Computed values

According to HSE06+SOC, the junction between In0.375Ga0.625P and In0.625Ga0.375P grown on GaAs(001) has a conduction band offset Ec(In0.625Ga0.375P) − Ec(In0.375Ga0.625P) of -0.184 eV, a valence band offset Ev(In0.375Ga0.625P) − Ev(In0.625Ga0.375P) of -0.022 eV, a computed band gap of In0.375Ga0.625P of 1.951 eV and a computed band gap of In0.625Ga0.375P of 1.745 eV.
At the r²SCAN+rVV10 level, Mo (110) bonded to ε-TaN-structured TaN (11−20) shows an ideal work of separation of 3.65 J/m², a min(W_sep, 2γ_metal) of 3.65 J/m², a contact angle of 85 ° and an interfacial separation of 1.84 angstrom.
At the r²SCAN with HSE06 band edges level, a film of Sr on GaSb (001) (remark: this method failed a lab check: a barrier's change between two contacts on one III–V crystal; this method failed a lab check: a barrier's change between two nitrides or other such compounds on Si or Ge) shows an electron injection barrier of -0.15 eV and a hole injection barrier of 0.69 eV.
At the r²SCAN+rVV10 level, Fe (110) bonded to YAlO3 (010) shows an interfacial separation of 1.68 angstrom.
According to r²SCAN with HSE06 band edges, a film of NiSb2 on β-Ga2O3 (100) (remark: this method failed its lab check) has an electron injection barrier of 0.73 eV and a hole injection barrier of 3.45 eV.
At the HSE06+SOC level, the junction between GaAs0.6875Sb0.3125 and In0.625Al0.3125Ga0.0625As grown on In0.875Al0.125P(001) shows a conduction band offset Ec(In0.625Al0.3125Ga0.0625As) − Ec(GaAs0.6875Sb0.3125) of -0.107 eV, a valence band offset Ev(GaAs0.6875Sb0.3125) − Ev(In0.625Al0.3125Ga0.0625As) of 0.415 eV, a computed band gap of GaAs0.6875Sb0.3125 of 0.739 eV and a computed band gap of In0.625Al0.3125Ga0.0625As of 1.047 eV.
At the r²SCAN+rVV10 level, hexagonal CuAlO2 (10-10) covered by PbS (100) shows an ideal work of separation of 0.49 J/m², a shortest interatomic distance across the interface of 2.98 angstrom and an interface dipole potential of -0.02 eV.
According to r²SCAN+rVV10, CdSnP2 (100) covered by MgMoN2 (10-12) has an ideal work of separation of 1.67 J/m², a shortest interatomic distance across the interface of 1.67 angstrom and an interface dipole potential of -0.36 eV.
According to r²SCAN+rVV10, Ta (100) covered by AuSn4 (010) has an ideal work of separation of 2.92 J/m², a shortest interatomic distance across the interface of 2.73 angstrom and a ΔΦ (AuSn4 relative to Ta) of 0.44 eV.
According to r²SCAN with HSE06 band edges, a film of HfC on InAs (110) (remark: this method failed a lab check: a barrier's change between two contacts on one III–V crystal; this method failed a lab check: a barrier's change between two nitrides or other such compounds on Si or Ge) has an electron injection barrier of -0.66 eV and a hole injection barrier of 0.91 eV.
According to r²SCAN+rVV10 with HSE06 band edges, YOF (0001) grown on hexagonal BN (0001) has a valence band offset Ev(YOF) − Ev(BN) of -0.86 eV and a conduction band offset Ec(YOF) − Ec(BN) of 0.28 eV.
According to r²SCAN+rVV10 with HSE06 band edges, CaPdF6 (01-12) contacted by TiSi2 (111) [Fddd] (remark: this method failed a lab check: a barrier's change between two metals on one substrate) has an electron injection barrier of 1.05 eV and a hole injection barrier of 3.39 eV.